Sr₈CrHf₇N₁₆ in C2/m by r2SCANh → largest site-resolved magnetic moment 2.30 μB, magnetic polarization J 0.05 T
Mn₄RuSi₃ in P-31m by r²SCAN → largest site-resolved magnetic moment 3.37 μB, magnetic polarization J 1.46 T, magnitude of the spin polarization at the Fermi level 20 %, energy by which FM order is favored over the best competing order 26 meV per magnetic atom